According to PBEsol+SOC, Cu3Mg2As (R-3m, no. 166) has a density of states within about 0.2 eV of the Fermi level of 0.266 states/eV per atom.
According to PBEsol, chalcopyrite AlAgS2 has a static permittivity of 8.